Task: estimate the rev-vdW-DF2//r2SCAN+rVV10 result for BCl₃ on (2×1) Si₀.₅Ge₀.₅(100) with the dimer dangling bonds saturated by hydrogen, one H per dimer atom (molecularly adsorbed at 0.82 per nm²) (remark: not checked against measurements; one random arrangement of the alloy).
Answer: adsorption energy (negative if bound) -0.27 eV

Task: estimate the RPA@PBEsol//r2SCAN+rVV10 result for AlCl3 adsorbed on hydroxylated β-Ga2O3(010), with 5.8 terminal OH and 5.8 bridging OH per nm² (coverage 0.73 per nm², intact) (remark: not checked against measurements; counts from the monomer, though the vapour can be largely dimers; at best metastable, as a reacted form is lower in r2SCAN+rVV10).
Answer: adsorption energy (negative if bound) -2.14 eV

Task: estimate the optB88-vdW//rev-vdW-DF2 result for cyclo[C(CH₂CH₃)CH₂CH₂CH₂CH] on Si-terminated IrSi(011) (axes b < a < c) (remark: the same calculation in rev-vdW-DF2 missed its lab check).
Answer: adsorption energy E_ads (negative = bound) -1.30 eV and formation energy relative to CH₄(g) and H₂(g) 4.57 eV

Task: estimate the r2SCAN+rVV10 result for BuSH adsorbed on bare Rh(111) (molecularly adsorbed at 1.01 per nm²) (remark: this method missed its lab check; at best metastable, as a reacted form is lower in r2SCAN+rVV10).
Answer: adsorption energy (negative if bound) -1.99 eV

Q: What does RPA@PBEsol//r2SCAN+rVV10 give for HCl on Cl- and NH-terminated β-Si₃N₄(0001) (6.0 and 6.0 per nm², respectively) (molecularly adsorbed at 0.67 per nm²) (remark: not checked against measurements)?
A: The adsorption energy (negative if bound) is -0.11 eV.

Task: estimate the rev-vdW-DF2 result for SiPh(OMe)3 adsorbed on bare TiN(100) (molecularly adsorbed at 0.56 per nm²) (remark: the same calculation in r2SCAN+rVV10 missed its lab check).
Answer: adsorption energy (negative if bound) -1.52 eV

Q: What does r2SCAN+rVV10 give for Si(nPr)Cl3 adsorbed on Si(100)-(2×1), with one Cl on each dimer atom (molecularly adsorbed at 0.85 per nm²) (remark: not checked against measurements)?
A: The adsorption energy (negative if bound) is -0.41 eV.

Task: estimate the RPA@PBEsol//r2SCAN+rVV10 result for α-quartz SiO₂(0001) (9.7 geminal silanols per nm²) with adsorbed MoOCl₄ (molecularly adsorbed at 0.70 per nm²) (remark: not checked against measurements).
Answer: adsorption energy (negative if bound) -0.61 eV

Q: What does r2SCAN+rVV10//rev-vdW-DF2 give for CH₃NC(CH₃)NCH₂ on Al/Rh-terminated RhAl(110) (remark: the same calculation in rev-vdW-DF2 missed its lab check)?
A: The adsorption energy E_ads (negative = bound) is -2.86 eV and the formation energy referenced to gas-phase CH₄, NH₃ and H₂ is 4.06 eV.

Q: What does HSE06-D3//r2SCAN+rVV10 give for H₂O on SH/H-terminated Ge(100)-(2×1), one of each per dimer, with the SH groups all on one side of the dimer row (molecularly adsorbed at 0.78 per nm²) (remark: not checked against measurements)?
A: The adsorption energy (negative if bound) is -0.42 eV.

Task: estimate the RPBE-D3//r2SCAN+rVV10 result for HBr adsorbed on a free monolayer of h-BN (coverage 0.74 per nm², intact) (remark: not checked against measurements).
Answer: adsorption energy (negative if bound) -0.21 eV

Q: What does r2SCAN+rVV10 give for NF₃ adsorbed on hydroxylated monoclinic HfO₂(1̄11) with 2.3 × 10¹⁴ terminal and 2.3 × 10¹⁴ bridging OH per cm² (molecularly adsorbed at 0.76 per nm²) (remark: not checked against measurements; at best metastable, as a reacted form is lower in r2SCAN+rVV10)?
A: The adsorption energy (negative if bound) is -0.50 eV.

Q: What does ωB97M-V//r2SCAN+rVV10 give for EtOH adsorbed on amorphous InGaZnO4 with 6.9 OH per nm² (molecularly adsorbed at 0.86 per nm²) (remark: not checked against measurements; one small patch, and a learned potential made the glass; the surface is metastable, as it has a lower form)?
A: The adsorption energy (negative if bound) is -1.11 eV.

Q: What does ωB97M-V//r2SCAN+rVV10 give for Mo(CO)₆ adsorbed on hydroxylated monoclinic ZrO₂(1̄11) with 4.5 × 10¹⁴ bridging OH per cm² (molecularly adsorbed at 0.75 per nm²) (remark: not checked against measurements)?
A: The adsorption energy (negative if bound) is -0.76 eV.

Q: What does ωB97M-V//r2SCAN+rVV10 give for GeCl4 adsorbed on hydroxylated anatase TiO2(001), with 4.7 terminal OH per nm² (coverage 0.78 per nm², intact) (remark: not checked against measurements; the real surface's reconstruction is left out)?
A: The adsorption energy (negative if bound) is -0.53 eV.

Task: estimate the RPBE//rev-vdW-DF2 result for SiF(CH₃)₃ on Mo(110) (remark: the same calculation in rev-vdW-DF2 missed its lab check).
Answer: adsorption energy E_ads (negative = bound) 0.16 eV and formation energy ΔE_f with respect to gaseous CH₄, SiH₄, HF and H₂ -0.10 eV

Q: What does vdW-DF2 give for HfCl4 adsorbed on bare Ta(110) (coverage 0.81 per nm², intact) (remark: the same calculation in r2SCAN+rVV10 missed its lab check; partly dissociated, with a bond stretched by over 18%)?
A: The adsorption energy (negative if bound) is -1.59 eV.

Q: What does RPBE-D3//r2SCAN+rVV10 give for W(CO)₆ on fluorinated α-Al₂O₃(0001), bridging F density 15.3 × 10¹⁴ cm⁻² (molecularly adsorbed at 0.73 per nm²) (remark: not checked against measurements)?
A: The adsorption energy (negative if bound) is -0.39 eV.

Q: What does RPBE-D3//r2SCAN+rVV10 give for CHF3 adsorbed on 4H-SiC(0001), with one H on each top Si atom (coverage 1.02 per nm², intact) (remark: not checked against measurements)?
A: The adsorption energy (negative if bound) is -0.13 eV.

Task: estimate the optB88-vdW//rev-vdW-DF2 result for Al(acac)(CH3)2 adsorbed on Al-terminated θ-CuAl2(001) (acac: acetylacetonate) (remark: the same calculation in rev-vdW-DF2 missed its lab check).
Answer: adsorption energy E_ads (negative = bound) -2.14 eV and formation energy ΔE_f with respect to solid aluminum and gaseous CH₄, H₂O and H₂ 2.17 eV

Q: What does r2SCAN+rVV10 give for SiMe3(NMe2) adsorbed on bare RuAl(110) (molecularly adsorbed at 1.00 per nm²) (remark: this method missed its lab check)?
A: The adsorption energy (negative if bound) is -1.28 eV.

Task: estimate the rev-vdW-DF2//r2SCAN+rVV10 result for RuCp2 adsorbed on fluorinated wurtzite ZnO(10-10), with 11.9 F per nm² (molecularly adsorbed at 0.75 per nm²) (remark: not checked against measurements; the surface is metastable, as it has a lower form; a bond of the surface opens).
Answer: adsorption energy (negative if bound) -1.13 eV

Task: estimate the RPBE-D3//r2SCAN+rVV10 result for H2S adsorbed on graphite(0001) (molecularly adsorbed at 0.77 per nm²) (remark: not checked against measurements).
Answer: adsorption energy (negative if bound) -0.19 eV

Task: estimate the rev-vdW-DF2//r2SCAN+rVV10 result for MgCp2 adsorbed on a free monolayer of MoS2 (molecularly adsorbed at 0.72 per nm²) (remark: not checked against measurements).
Answer: adsorption energy (negative if bound) -0.50 eV